Pb5 Se7 Sn2 [P-1, no. 2], Bi-on-Sn substitution, 1 in 4
functional: SCAN+rVV10
calculated energy of the lowest unoccupied state relative to the highest occupied state: 0.000 eV

Cu1 Ni1 Zr4 [P4/mcc, no. 124]
functional: EAM (force field)
remark: without LO-TO splitting
ω_max(Γ): 262 cm^-1

C5 Nb1 Ta3 [Cm, no. 8]
functional: PET-OMat-S (machine-learned potential)
volume per atom: 12.2 Å³ per atom

BaGa2Si2 [Cmcm], (100) surface, 8.5 Å film
functional: LDA
work function φ: 3.54 eV